{"formula": "MnPdNi6", "sg": "P4/mmm", "xc": "PET-OMat-S (machine-learned potential)", "formation energy [eV per atom]": 0.0}
{"formula": "Mo₃ReS₄Se₄", "sg": "Pm", "xc": "PBE+D3(BJ)", "formation energy [eV per atom]": -0.7}
{"formula": "Cs2CO3", "sg": "P63/mcm", "xc": "r2SCAN", "formation energy [eV per atom]": -1.8, "lab value": "Cs2CO3 (P21/c): formation enthalpy -274.2 kcal/mol (298 K)"}
{"formula": "FeCoNi", "sg": "Imm2", "xc": "WC", "remark": "doubtful: it includes the strain energy of another functional's geometry", "formation energy [eV per atom]": 0.0}
{"formula": "AlInAsP", "sg": "R3m", "xc": "LDA", "formation energy [eV per atom]": -0.3}
{"formula": "MnCd₂SiO₆", "sg": "Fm3̄m", "xc": "r2SCAN", "remark": "not the ground state; doubtful: it includes the strain energy of another functional's geometry", "formation energy [eV per atom]": -1.8}
{"formula": "TiTaRu2", "sg": "P4/mmm", "xc": "PBEsol", "formation energy [eV per atom]": -0.5}
{"formula": "AlIn₂As₃", "sg": "I4̄m2", "xc": "PBEsol", "formation energy [eV per atom]": -0.3}
{"formula": "CoCu", "sg": "R-3m", "xc": "PET-OMat-S (machine-learned potential)", "formation energy [eV per atom]": 0.1}
{"formula": "Nb₂TaZrN₄", "sg": "P6̄m2", "xc": "AM05", "remark": "doubtful: it includes the strain energy of another functional's geometry", "formation energy [eV per atom]": -1.4}
{"formula": "Cd₂Fe₉Sm", "sg": "P4/mbm", "xc": "PBE", "formation energy [eV per atom]": 0.1}
{"formula": "TiCa₃CP₂", "sg": "P6̄m2", "xc": "PBE", "formation energy [eV per atom]": -0.4}
{"formula": "Au₂CaSi₂", "sg": "I4/mmm", "xc": "BLYP", "remark": "doubtful: it includes the strain energy of another functional's geometry", "formation energy [eV per atom]": -0.4}
{"formula": "CdGeSi₂O₇", "sg": "C2", "xc": "SevenNet-0 (machine-learned potential)", "formation energy [eV per atom]": -2.2}
{"formula": "Pb₂CGe", "sg": "P3m1", "xc": "PBE", "formation energy [eV per atom]": 1.0}
{"formula": "WZrSi₄", "sg": "F222", "xc": "PET-OMat-S (machine-learned potential)", "formation energy [eV per atom]": -0.4}
{"formula": "YSc2GaN4", "sg": "P4/mmm", "xc": "LDA", "formation energy [eV per atom]": -1.7}
{"formula": "NbWS2Se2", "sg": "Pm", "xc": "PBE", "remark": "doubtful: it includes the strain energy of another functional's geometry", "formation energy [eV per atom]": -0.8}
{"formula": "Pd₃Co₅SiGe₃", "sg": "P3m1", "xc": "PBEsol", "formation energy [eV per atom]": -0.3}
{"formula": "AuBiNb2O6", "sg": "Pmm2", "xc": "MACE-MPA-0 (machine-learned potential)", "remark": "doubtful: it relaxed to a cell whose proportions differ from the given one's by over 8%", "formation energy [eV per atom]": -1.9}
{"formula": "AuInBr₂", "sg": "P3m1", "xc": "PBE+D3(BJ)", "formation energy [eV per atom]": -0.3}
{"formula": "PbAgCa₂", "sg": "Amm2", "xc": "revPBE+D3(BJ)", "remark": "doubtful: it includes the strain energy of another functional's geometry", "formation energy [eV per atom]": -0.4}
{"formula": "Cd₄MgSe₂Te₃", "sg": "I4̄m2", "xc": "PBEsol", "formation energy [eV per atom]": -0.6}
{"formula": "HfO2", "sg": "Pca21", "xc": "PBE", "remark": "doubtful: it includes the strain energy of another functional's geometry", "formation energy [eV per atom]": -3.6, "lab value": "HfO2 (monoclinic, P21/c): formation enthalpy -1145 kJ/mol"}